Simulation summary

We ran r2SCAN on TiWFe4BeSi(101) surface (I4_1md) (spin-paired calculation) (remark: may be polar) and found that its surface energy is 3.42 J/m2.
We ran r²SCAN+rVV10 on CdBe3Te4(230) surface (Pmn2_1) and found that its surface energy is 0.44 J/m2.
We ran r2SCAN on Pt14CuGe(001) surface (P2/m) and found that its surface energy is 1.50 J/m2.
When the (0001) surface of Zn2Ge3O8 (P-3) is calculated with r2SCAN, the surface energy is 0.57 J/m2.